Calculated properties

| crystal | space group | method | shear modulus G [GPa] | Young's modulus [GPa] | Poisson's coefficient ν | mass per unit volume [g/cm3] | bulk modulus of elasticity [GPa] | universal anisotropy |
|---|---|---|---|---|---|---|---|---|
| CsLiMgS2 | I-4m2 | r2SCAN+rVV10 | 20.3 | 50.0 | 0.23 | 3.11 | 30.5 | 0.40 |
| Zr6GaTe | I4/mmm | r²SCAN | 39.4 | 105 | 0.33 | 7.14 | 104 | 3.2 |